Computed values

formula & symmetry & system & method & calculated E$_{g}$ [eV] \\
\hline
rhombohedral SnPS$_{3}$ & R-3, #148 & -1% [11-20] uniaxial strain & HSE06 & 2.07 \\
trigonal TaMo$_{2}$SiC$_{4}$ & P3m1, #156 & - & HSE12 & 0.00 \\